First-principles data

At the r2SCAN ΔSCF on r2SCAN+rVV10 geometries level, a Cl atom (bonded to Al, and to Ru of the surface) of intact adsorbed AlMe2Cl on Ru(0001) with one hcp-bound O atom per four top-layer Ru atoms (2×2 periodicity) (adsorption density 0.99 nm⁻²) (remark: its lab check passed, but had no case like this) shows a BE(Cl 2p3/2) relative to the Fermi edge with single-line experimental calibration of 198.41 eV.

At the PBEsol ΔSCF on r2SCAN+rVV10 geometries level, a Cl atom (in Cl2Si; bonded to Si) of reacted SiHCl3 (split into Cl2Si (on Ir), H (on Ir) and Cl (on Ir)) on bare Ir(111) slab (adsorption density 0.98 nm⁻²) (remark: its lab check passed, but had no case like this; other products may be lower) shows a BE(Cl 2p3/2) relative to the Fermi edge with single-line experimental calibration of 199.08 eV.

According to PBEsol ΔSCF on r2SCAN+rVV10 geometries, a Cl atom (in AlClH2N; bonded to Al; accepting 2 H bonds from N) of the adsorbed product of the step N-AlMeCl* + NH3 → N-AlCl(NH2)* + CH4 (earlier: AlMe2Cl monomer binds at N-H and loses Me as CH4) on NH2/H-terminated AlN(10-10) (one NH2 on each top-layer Al, one H on each top-layer N) (adsorption density 1.08 nm⁻²) (remark: its lab check passed, but had no case like this; the product may have lower forms) has an E_B(Cl 2p3/2) (adsorbate-free surface E_vac = 0, calibrated to one experimental line) of 203.34 eV.

At the PBEsol ΔSCF on r2SCAN+rVV10 geometries level, a Cl atom (in CH3Cl2Si; bonded to Si; one of 2 alike) of reacted SiMeCl3 (split into CH3Cl2Si (on O) and Cl (with no bond to the surface)) on amorphous Al2O3 with 7.2 OH per nm² (coverage 0.90 per nm²) (remark: its lab check passed, but had no case like this; one small patch, and a learned potential made the glass; the surface is metastable, as it has a lower form; other products may be lower) shows an E_B(Cl 2p3/2) (adsorbate-free surface E_vac = 0, calibrated to one experimental line) of 205.00 eV.

At the r2SCAN ΔSCF on r2SCAN+rVV10 geometries level, a Cl atom (in Cl3Ge; bonded to Ge, and to Al of the surface; one of 2 alike) of reacted GeCl4 (split into Cl3Ge (on Al and Ni) and Cl (on Al and Ni)) on bare NiAl(110) (coverage 1.08 per nm²) (remark: its lab check passed, but had no case like this; other products may be lower) shows a BE(Cl 2p3/2) relative to the Fermi edge with single-line experimental calibration of 198.72 eV.

According to RPBE ΔSCF on r2SCAN+rVV10 geometries, a Cl atom (bonded to 3 Cu of the surface) of reacted SiMe2Cl2 (split into C2H6ClSi (on Cu) and Cl (on Cu)) on bare Cu(111) slab (adsorption density 1.14 nm⁻²) (remark: its lab check passed, but had no case like this; other products may be lower) has a BE(Cl 2p3/2) relative to the Fermi edge with single-line experimental calibration of 198.41 eV.

According to PBEsol ΔSCF on r2SCAN+rVV10 geometries, a Cl atom (in Cl2Hf; bonded to Hf; one of 2 alike) of the adsorbed product of the step O-H* + O-HfCl3* → (O)2HfCl2* + HCl (earlier: HfCl4 binds at O-H and loses Cl as HCl) on amorphous SiO2 with 4.1 OH groups/nm² (adsorption density 0.69 nm⁻²) (remark: its lab check passed, but had no case like this; one small patch, and a learned potential made the glass; the surface is metastable, as it has a lower form; the product may have lower forms) has an E_B(Cl 2p3/2) (adsorbate-free surface E_vac = 0, calibrated to one experimental line) of 205.34 eV.

At the PBEsol ΔSCF on r2SCAN+rVV10 geometries level, a Cl atom (bonded to Si, and to Rh of the surface) of intact adsorbed SiCl2 on bare Rh(111) slab (adsorption density 1.01 nm⁻²) (remark: its lab check passed, but had no case like this; at best metastable, as a reacted form is lower) shows a BE(Cl 2p3/2) relative to the Fermi edge with single-line experimental calibration of 198.75 eV.

At the r2SCAN ΔSCF on r2SCAN+rVV10 geometries level, a Cl atom (bonded to Si of the surface) of reacted ClF3 (split into Cl (on Si) and 3 × F (on Si)) on Si(100)-(2×1) with every dimer capped by one NH2 and one H, the NH2 groups aligned on one side of the row (adsorption density 0.85 nm⁻²) (remark: other products may be lower) shows an E_B(Cl 2p3/2) (adsorbate-free surface E_vac = 0, calibrated to one experimental line) of 204.13 eV.

According to r2SCAN ΔSCF on r2SCAN+rVV10 geometries, a Cl atom (bonded to Zr) of intact adsorbed ZrCl4 on bare m-HfO2(-111) surface (adsorption density 0.76 nm⁻²) (remark: its lab check passed, but had no case like this; partly dissociated, with a bond stretched by over 18%) has an E_B(Cl 2p3/2) (adsorbate-free surface E_vac = 0, calibrated to one experimental line) of 203.79 eV.

At the HSE06 ΔSCF on r2SCAN+rVV10 geometries level, a Cl atom (bonded to Al, and to Mg of the surface; one of 2 alike) of intact adsorbed AlCl3 on clean MgO(100) surface (adsorption density 0.71 nm⁻²) (remark: its lab check passed, but had no case like this) shows an E_B(Cl 2p3/2) (adsorbate-free surface E_vac = 0, calibrated to one experimental line) of 203.79 eV.

At the PBEsol ΔSCF on r2SCAN+rVV10 geometries level, a Cl atom (in Cl3Mo; bonded to Mo, and to W of the surface) of the adsorbed product of the step MoCl4* → MoCl3* + Cl* (earlier: MoCl5 dissociates at its bond to Cl) on bare W(110) (coverage 0.88 per nm²) (remark: its lab check passed, but had no case like this; the product may have lower forms) shows a BE(Cl 2p3/2) relative to the Fermi edge with single-line experimental calibration of 198.95 eV.

At the r2SCAN ΔSCF on r2SCAN+rVV10 geometries level, a Cl atom (in Cl2Si; bonded to Si) of reacted SiHCl3 (split into Cl2Si (on Co), H (on Co) and Cl (on Co)) on bare Co(0001) slab (adsorption density 1.19 nm⁻²) (remark: its lab check passed, but had no case like this; other products may be lower) shows a BE(Cl 2p3/2) relative to the Fermi edge with single-line experimental calibration of 198.93 eV.

At the HSE06 ΔSCF on r2SCAN+rVV10 geometries level, a Cl atom (in Cl3H2NTa; bonded to Ta; one of 3 alike) of the adsorbed product of the step N-TaCl4* + NH3 → N-TaCl3(NH2)* + HCl (earlier: TaCl5 binds at N-H and loses Cl as HCl) on β-Si3N4(0001) slab terminated by 6.0 NH2 and 6.0 NH per square nanometer of surface (adsorption density 0.67 nm⁻²) (remark: its lab check passed, but had no case like this; the product may have lower forms) shows an E_B(Cl 2p3/2) (adsorbate-free surface E_vac = 0, calibrated to one experimental line) of 202.46 eV.

According to RPBE ΔSCF on r2SCAN+rVV10 geometries, a Cl atom (bonded to Mo, and to 3 Mo of the surface; one of 2 alike) of intact adsorbed MoCl5 on bare Mo(110) slab (adsorption density 0.89 nm⁻²) (remark: its lab check passed, but had no case like this; may be in another magnetic state; at best metastable, as a reacted form is lower) has a BE(Cl 2p3/2) relative to the Fermi edge with single-line experimental calibration of 199.48 eV.

At the r2SCAN ΔSCF on r2SCAN+rVV10 geometries level, a Cl atom (bonded to W; one of 6 alike) of gaseous tungsten hexachloride (WCl6) (gas phase, single molecule) (remark: its lab check passed, but lacked some of these elements) shows a Cl 2p3/2 XPS binding energy on the vacuum scale with single-line experimental calibration of 205.69 eV, a chemical shift ΔE_b of the chlorine 2p3/2 binding energy relative to chlorine bonded to hydrogen in HCl vapour of -1.70 eV, an initial-state contribution to the Cl 2p3/2 core-level shift relative to Cl bonded to H in gas-phase HCl of 0.46 eV and a screening contribution to the Cl 2p3/2 binding energy shift with respect to Cl bound to H in gaseous HCl of -2.16 eV.

At the HSE06 ΔSCF on r2SCAN+rVV10 geometries level, a Cl atom (bonded to Si; Cl-Si 2.12 Å; one of 3 alike) of intact adsorbed Si2Cl6 on bare amorphous InGaZnO4 (coverage 0.86 per nm²) (remark: its lab check passed, but had no case like this; one small patch, and a learned potential made the glass; at best metastable, as a reacted form is lower) shows an E_B(Cl 2p3/2) (adsorbate-free surface E_vac = 0, calibrated to one experimental line) of 205.01 eV.

At the RPBE ΔSCF on r2SCAN+rVV10 geometries level, a Cl atom (bonded to Al, and to Si of the surface) of intact adsorbed AlMe2Cl on adsorbate-free CoSi2(111) cut to expose an intact Si-Co-Si sandwich layer (adsorption density 0.91 nm⁻²) (remark: its lab check passed, but had no case like this; at best metastable, as a reacted form is lower) shows a BE(Cl 2p3/2) relative to the Fermi edge with single-line experimental calibration of 198.88 eV.

At the PBEsol ΔSCF on r2SCAN+rVV10 geometries level, a Cl atom (bonded to P; one of 3 alike) of gaseous phosphorus trichloride (PCl3) (gas phase, single molecule) shows a Cl 2p3/2 XPS binding energy on the vacuum scale with single-line experimental calibration of 206.38 eV and a chemical shift ΔE_b of the chlorine 2p3/2 binding energy relative to chlorine bonded to hydrogen in HCl vapour of -1.01 eV.

At the r2SCAN ΔSCF on r2SCAN+rVV10 geometries level, a Cl atom (in Cl3MoO; bonded to Mo) of reacted MoOCl4 (split into Cl3MoO (on Ni and Si) and Cl (on Si)) on clean NiSi(010) slab (Miller indices referred to the Pnma cell with b shortest) (adsorption density 0.89 nm⁻²) (remark: its lab check passed, but had no case like this; the thin slab distorts; the surface is metastable, as it has a lower form; other products may be lower) shows a BE(Cl 2p3/2) relative to the Fermi edge with single-line experimental calibration of 197.97 eV.

According to r2SCAN ΔSCF on r2SCAN+rVV10 geometries, a Cl atom (in ClMoO2; bonded to Mo) of the adsorbed product of the step MoO2Cl2 → MoO2Cl* + Cl* on clean GaAs(110) surface (adsorption density 0.74 nm⁻²) (remark: its lab check passed, but had no case like this; the product may have lower forms; less sure, as electrons probably drifted into a level that the hole pulls down) has an E_B(Cl 2p3/2) (adsorbate-free surface E_vac = 0, calibrated to one experimental line) of 204.28 eV.

At the HSE06 ΔSCF on r2SCAN+rVV10 geometries level, a surface Cl atom (bonded to 2 Ti; 0.6 Å below the surface's top heavy atom; one of 3 alike) of chlorinated rutile TiO2(110), with 2.6 terminal Cl and 2.6 bridging Cl per nm² (remark: its lab check passed, but had no case like this) shows a Cl 2p3/2 XPS binding energy on the vacuum scale with single-line experimental calibration of 204.84 eV.

At the RPBE ΔSCF on r2SCAN+rVV10 geometries level, a Cl atom (in Cl3Si; bonded to Si) of reacted SiCl4 (split into Cl3Si (on Si and Ti) and Cl (on Ti)) on clean C54-TiSi2(001) (adsorption density 0.64 nm⁻²) (remark: its lab check passed, but had no case like this; the thin slab distorts; the surface is metastable, as it has a lower form; other products may be lower) shows a BE(Cl 2p3/2) relative to the Fermi edge with single-line experimental calibration of 199.96 eV.

According to r2SCAN ΔSCF on r2SCAN+rVV10 geometries, a Cl atom (bonded to Al of the surface) of the adsorbed product of the step HfCl4 → HfCl3* + Cl* on bare Al(111) slab (adsorption density 0.91 nm⁻²) (remark: its lab check passed, but had no case like this; the product may have lower forms) has a BE(Cl 2p3/2) relative to the Fermi edge with single-line experimental calibration of 197.99 eV.

At the r2SCAN ΔSCF on r2SCAN+rVV10 geometries level, a Cl atom (bonded to Si, and to Ti of the surface; one of 2 alike) of intact adsorbed SiH2Cl2 on clean TiN(100) surface (adsorption density 0.86 nm⁻²) (remark: its lab check passed, but had no case like this; at best metastable, as a reacted form is lower) shows a BE(Cl 2p3/2) relative to the Fermi edge with single-line experimental calibration of 199.94 eV.